DFT results

amorphous-phase GeSe2, reaction Se-Se + H2 → Se-H + H-Se of one molecule with one Se-Se bond, d(Se–Se) = 2.34 Å for a single typical bond, attacked Se: 1 Se, 1 Ge, leaving Se: 1 Se, 1 Ge, 102° to the bond by r2SCAN on r2SCAN+rVV10 geometries (remark: the same calculation in r2SCAN+rVV10 missed its lab check on reaction energies; a learned potential made the glass) -> reaction energy relative to the gas-phase molecule and the pristine glass (negative = exothermic) 0.22 eV
H interstitial in an amorphous In-Hf mixed oxide (In:Hf = 5:1 by moles of metal), 155-atom model no. 1 by HISS (remark: a learned potential made the glass; the activation energy is too high, to judge by measurements on In-Ga-Zn oxides) -> long-range migration enthalpy E_m from the ground-state site, q = +1 1.55 eV
bare Cu(100), ordered monolayer of the phosphonic acid C6H6F9O3P (R-PO(OH)2 → RPO3H* + ½ H2, R = 1H,1H,2H,2H-perfluorohexyl), 2.25 molecules per nm², 1 per cell by optB88-vdW on rev-vdW-DF2 geometries (remark: not checked against measurements) -> per-molecule reaction energy ΔE_r (from the uncoated surface and gaseous reactant, ΔE_r < 0 favorable) -2.15 eV
germanium [Fd-3m], periodically ordered alloy containing 1 S_Ge per 16 Ge lattice sites, F-43m Ge15S cell, zero net charge, (111)[11-2] shear deformation with all other strains free to relax by r²SCAN (remark: on a coarse k-mesh that may miss the band edges) -> energy gap E_g at the strain where the r2SCAN stress is largest (top of the filled states to bottom of the empty states, vanishing if the solute adds free electrons or holes) 0.00 eV
cyclo[CH(SiH2)CHCHCHCH]* → cyclo[CH(SiH)CHCHCHCH]* + H* on Si/Ti-terminated Ti5Si3(0001) by rev-vdW-DF2 (remark: not checked against measurements; the program warned about an electronic state) -> reaction energy for separately adsorbed reactants and products -0.75 eV
monolayer NbOBr2 in the NbOI2 structure, +2% strain along the M–O chain axis only, halide-bridged axis clamped, geometry relaxed from a polar starting point by PBEsol with spin-orbit coupling (remark: not checked against measurements) -> theoretical band gap 1.0 eV
rock salt Al0.67Sc0.33N with C on 4.17% of the anion sites and O on 4.17% of the anion sites, unstressed, disorder represented by a single Al32Sc16C2N44O2 quasirandom cell by r2SCAN+rVV10 -> mean atomic charge of Al from Bader analysis 2.52 e, mean atomic charge of Sc from Bader analysis 1.89 e, mean atomic charge of N from Bader analysis -2.32 e, mean atomic charge of C from Bader analysis -2.81 e, mean atomic charge of O from Bader analysis -1.62 e
the reaction Al(CH3)2Cl* + CuCl* → Al(CH3)2Cl2* + Cu* on Al/Cu-terminated θ-CuAl2(101) by optB88-vdW//rev-vdW-DF2 (remark: the same calculation in rev-vdW-DF2 missed its lab check; the surface itself rearranges; the path's real top is probably higher; only an estimate, as no saddle converged) -> E_TS − E_IS, with the reactants adsorbed separately as the initial state 0.40 eV
amorphous Ti47N33O20 with one added Mg atom, relaxed from the largest voids, site-averaged by r²SCAN (remark: this method missed its lab check; a learned potential made the glass; the glass settled further at some sites; other atoms move most in some hops; single hops understate the barrier to diffusion) -> minimum single-hop barrier 1.18 eV, solution energy at the easiest hop's saddle against bulk Mg 1.10 eV
monolayer puckered SnS (free-standing) containing Si_Sn by r2SCAN+rVV10 (remark: the same atoms are lower as another defect; such values missed their lab check) -> (2+/+) defect level above the top of the valence band -0.20 eV, (2+/+) defect level below the bottom of the conduction band 2.07 eV, vacuum-referenced (+2/+1) charge transition level -5.15 eV, (+/0) defect level above the top of the valence band 0.41 eV, (+/0) defect level below the bottom of the conduction band 1.46 eV, vacuum-referenced (+1/0) charge transition level -4.55 eV
SiO2 on 4H-SiC(1-100), O atom (bonded to 1 H at 1.00 Å and 1 Si at 1.61 Å with an angle of 112°; bonded to the added H; 2.0 Å into the amorphous SiO2 from the interface) at interstitial H (charge -1; 1.2 Å into the amorphous SiO2 from the interface) in a stack by PBEsol ΔSCF on HSE06 geometries (remark: atoms' shifts narrowly missed their lab check; one small model of the interface; its carriers may lie in a trap of the stack's own; the H stays a proton, with its electrons on the stack's own atoms) -> O 1s core-level shift with respect to the mean binding energy in the interior of a-SiO2 without the defect -2.19 eV, O 1s binding energy shift due to initial-state effects, relative to the line averaged over the interior of the amorphous SiO2 before the defect is introduced -1.66 eV, core-hole screening part of the oxygen 1s XPS peak shift from the mean position inside the defect-free amorphous SiO2 layer -0.53 eV
Ni_ad on free-standing puckered single-layer GeS by HSE (remark: the same atoms are lower as another defect; not checked against measurements) -> binding energy of the free neutral atom to the sheet (positive if bound) 2.29 eV
InN(0001) surface with hydrogen adatoms, reaction Al(CH3)3(g) + H* → Al(CH3)2* + CH4(g) (exchange with a surface group; the molecule's C atom bonds to the surface group's H atom, and the rest of the molecule stays on the surface) at a surface In atom, H adatoms at 0.75 per surface atom, 1.30 nm² cell by RPBE//r2SCAN+rVV10 (remark: not checked against measurements; a carrier lies partly on the slab's underside; the barrier may be largely the molecule's release from another site; the product isn't quite the equation's) -> barrier for the back reaction of the adsorbed products 1.60 eV
rs-Al0.75Sc0.25N with 2.08 cation% Zn and 2.08 cation% Hf, unstressed, disorder represented by a single Al34Sc12HfZnN48 quasirandom cell by GGA-PBEsol (remark: the same calculation in HSE06 missed its lab check) -> theoretical band gap (counting any defect levels) 1.4 eV
Si(100)(2×1) with H–Si–Si–H dimers after taking up 5.1 × 10¹⁴ HCl/cm², recoil ejection of H from the surface, H bonded to 1 surface Si atom and 1.55 Å lower than the highest atom, initial velocity along the outward normal, 1.18 nm² supercell, T = 0 K by r²SCAN (remark: on a coarse k-mesh that may miss the band edges) -> theoretical electronic band gap of the surface slab before the recoil impulse 1.92 eV
pristine Al(111), ordered monolayer of the phosphonic acid C6H6F9O3P (R-PO(OH)2 → RPO3H* + ½ H2, R = 1H,1H,2H,2H-perfluorohexyl), 3.63 molecules/nm², 1 per cell by BEEF-vdW on rev-vdW-DF2 geometries (remark: not checked against measurements) -> bare-surface work function Φ_0 4.29 eV
zinc-blende GeSi, C(Si) defect, ordered structure, neutral charge state by HSE06 (partly with r2SCAN force constants) + T-matrix (remark: not checked against measurements; the real, disordered material conducts heat much less well) -> lowest resonance frequency in phonon scattering from the phase shifts, including broad resonances 4.8 THz
amorphous Ga-Zn oxide (Ga:Zn = 2:1), O atom (bonded to 2 Ga and 2 Zn; 3.06 Å from the defect) at interstitial H (charge -1; as a hydroxyl; nearest metals Ga at 2.4 Å, Zn at 2.7 Å, Ga at 2.7 Å, Ga at 3.0 Å and Zn at 3.1 Å) by r²SCAN (remark: such values missed their lab check; a learned potential made the glass; metals trap two of the electrons) -> ¹⁷O quadrupole coupling C_Q (eQV_zz/h) 3.84 MHz, quadrupole asymmetry parameter η 0.78
the third transition state in the aqueous cleavage of the Si-N bond of SiCl(OH)2-NHSiH3 (a cluster model of nitride with leftover Cl) by water (helped by NH3), 3 further explicit waters, etchant at 1 mol/L, associative path; at this point: Si-N breaks and H transfer by B3LYP-D4/C-PCM -> Si-N bond distance (bond to the leaving group) 2.476 angstrom, unsigned wavenumber of the imaginary mode 175 1/cm
SiF3N(CH3)2 adsorbate on Mo5Si3(110), Si-terminated by optB88-vdW//rev-vdW-DF2 (remark: the same calculation in rev-vdW-DF2 missed its lab check) -> energy of adsorption (negative = exothermic) -0.59 eV, formation energy relative to CH4(g), NH3(g), SiH4(g), HF(g) and H2(g) -3.37 eV
4H-SiC [P63mc], C on Si's site next to interstitial C, 4H polytype, charge -1, spin 1/2, on the quasi-cubic site of Si, about Cs symmetry, nucleus: C with 1 C at 1.58 Å and 3 Si at 1.84 to 1.94 Å, 2.4 Å from the atom with the most spin, mean of 2 alike by r2SCAN on HSE06 geometries (remark: in a test radical the isotropic part was over 25% off the all-electron value) -> ¹³C isotropic hyperfine parameter a_iso 48.5 MHz, b(¹³C) (where A∥ = a + 2b) 4.08 MHz
clean, distorted cubic TaN(100) surface, surface Ta atom (bonded to 5 N, and to C of the adsorbate; 0.6 Å below the adsorbate-free surface's top heavy atom; one of 2 alike) beside reacted CF2 (split into C (on N and Ta) and 2 × F (on Ta)), coverage = 0.65/nm2 by r2SCAN+rVV10 (remark: the thin slab distorts; the surface is metastable, as it has a lower form; other products may be lower) -> d_min(Ta–N) 2.05 angstrom, maximum Ta–N bond length 2.30 angstrom, distance from surface Ta to the bonded C atom of the adsorbate 2.35 angstrom
the reaction SiH2I2* → SiHI2* + H* on Si-terminated IrSi(011) (axes b < a < c) precovered with 5.1 F per nm², 1.57 nm² cell by rev-vdW-DF2 (remark: the saddle is mainly another motion than the bond's breaking) -> Si-H bond length in the transition state (breaking bond) 1.62 angstrom, ν_imag of the transition state (magnitude, slab frozen) 18 1/cm, Bader charge on the adsorbate in the transition state (net) 0.45 e, zero-point vibrational energy correction to the forward reaction barrier -0.04 eV
low-density a-InGaZnO4 model with ρ = 5.24 g·cm⁻³, H atom (neighbours Ga at 1.55 Å (which has 3 O); nearest O at 2.69 and 2.71 Å) at an O vacancy holding one H (charge 0; as H on metal; the missing O was bonded to 2 In and 1 Ga; nearest metals Ga at 2.0 Å, In at 2.3 Å, In at 2.9 Å, Ga at 3.0 Å and In at 3.5 Å) by r²SCAN (remark: a learned potential made the glass; it may ionize in a larger cell; this form is never the stable one in HSE06) -> s-channel spin population in the atom's projector augmented-wave sphere 0.002 electrons
Ce-doped polar orthorhombic ZrO2 (Pca2₁) with Ce on 12.5% of cation sites, in-plane lattice fixed to the polar phase's (111) plane at +2% biaxial strain, most stable orientation of this phase, one Zr28Ce4O64 special quasirandom structure by r2SCAN+rVV10 -> ECN of Ce 6.7, average bond length of Ce 2.284 angstrom, ECN of Zr 6.6, average bond length of Zr 2.157 angstrom, ECN of O 3.3, average bond length of O 2.169 angstrom
a-GaZnO (Ga:Zn = 5:1), O atom (bonded to 3 Ga and 1 Zn at 1.86 to 2.23 Å), defect-free quenched configuration #3 by LAK on r2SCAN geometries (remark: such values missed their lab check; a learned potential made the glass) -> ¹⁷O quadrupole coupling C_Q (eQV_zz/h) 3.20 MHz
N on O's site with added F near the interface of amorphous SiO2 on amorphous InGaZnO4, 1.3 Å into the amorphous InGaZnO4 from interface 1 by HSE (remark: one site in one model; its depth differs with its charge; this method missed its lab check) -> isotropic HFCC (14N) of the atom with the largest spin population, charge state +5 130.2 MHz
α-quartz SiO2(10-10) with 7.6 vicinal silanols per nm², band of the Si-O stretch of OH bonded to Si (the higher in wavenumber of 2 such; 3 modes per cell) at the reacting site before the step O-H* + HfCl4 → O-HfCl3* + HCl, 1.3 nm² cell by rev-vdW-DF2 -> mean internuclear distance r of the bonds taking part in the stretch 1.630 angstrom
amorphous Si2N2O with 1.7 NH2, 3.4 OH and 3.4 NH per nm², etch step (*NH)(*O)SiF2 + HF(g) → (*O)SiF3···*NH2 (HF adding across the Si-N back bond, with a neighbouring group of the surface as the proton's relay; once the site has reacted with 1 HF), at the Si that starts bonded to F at 1.58, F at 1.60, O at 1.62 and N at 1.68 Å, 1.18 nm² cell by r2SCAN+rVV10 (remark: its edge-sharing tetrahedra may be unusually reactive; one patch of a glass that a learned potential made; one site of one small amorphous model; the product has a lower form; the surface is metastable, as it has a lower form) -> new Si-F bond length in the product 1.60 angstrom, new N-H bond length in the product, shorter of two 1.01 angstrom, longer new N-H bond, product-state length 1.11 angstrom
hydroxylated monoclinic HfO2(001) surface (7.6 bridging OH/nm²), C atom (in C4HF6; bonded to H, F and 2 C) of reacted hexafluorobutadiene (turned into C4HF6 (with H from the slab, on Hf and O)), coverage = 0.95/nm2 by r2SCAN ΔSCF on r2SCAN+rVV10 geometries (remark: its lab check passed, but had no case like this; other products may be lower) -> E_B(C 1s) (adsorbate-free surface E_vac = 0, calibrated to one experimental line) 292.95 eV
hydroxylated hexagonal La2O3(0001), with 10.0 OH per nm², surface O atom (bonded to H and 2 La, and to Zr of the adsorbate; donating an H bond to O; 0.1 Å above the adsorbate-free surface's top heavy atom) beside the adsorbed product of the step O-H* + Zr(NEtMe)4 → O-Zr(NEtMe)3* + HNEtMe, coverage 0.83 per nm² by r2SCAN on r2SCAN+rVV10 geometries (remark: one of several forms of this termination; the surface is metastable, as it has a lower form; the product may have lower forms; a little less sure, as it converged slowly) -> Bader charge of O with the core hole (hole charge included) -0.85 e
polar orthorhombic (Pca21) ZrO2 with Y on 9.38% of the cation sites and V on 9.38% of the cation sites, stress-free, one quasi-random Zr26Y3V3O64 cell, uniform polarization reversal with oxygen crossing the cation planes, through Pbcm by r2SCAN+rVV10 (remark: the polar phase is strongly distorted) -> volume per cation at the transition state 33.06 Å3, theoretical band gap (at the transition state) 2.1 eV